{"compound": "Mg3Zn4S7", "space_group": "R3m", "method": "DFT-PBEsol", "elastic Debye temperature [K]": 339.4}
{"compound": "CdCN2 (cadmium carbodiimide)", "space_group": "I-4m2", "method": "DFT-PBEsol", "elastic Debye temperature [K]": 209.8}